Computed values

When tetragonal Cu₂PdSn (space group #123) is calculated with r2SCAN+rVV10 (remark: doubtful: it includes the strain energy of another functional's geometry), the formation energy referenced to the Pm-3m phases of Pd₃Sn and Cu₃Sn is -33.93 meV/atom.